Calculated properties

compound, system, functional, remark, result
Ru diffusion along the coincidence interface of Rh(111) with Ta-terminated WC-type TaN(0001), "matched at 16:13 surface cells, rotated by 13.9°, TaN strained by 1.5% and 1.5%", r2SCAN meta-GGA, this method missed its lab check; an idealized interface, migration barrier of the Ru_Rh–V_Rh complex in the [-101] direction 1.65 eV; migration barrier of the Ru_Rh–V_Rh complex in the [1-21] direction 1.65 eV
Ru diffusion along the Σ3(112)[1-10] symmetric tilt GB in fcc Rh, -, RPBE, the same calculation in r2SCAN missed its lab check, migration barrier of the Ru_Rh–V_Rh complex in the [1-10] direction 1.14 eV; migration barrier of the Ru_Rh–V_Rh complex in the [11-1] direction 1.13 eV; barrier to ruthenium migration by an interstitial or interstitialcy mechanism along [1-10] 0.79 eV; barrier to ruthenium migration by an interstitial or interstitialcy mechanism along [11-1] 0.79 eV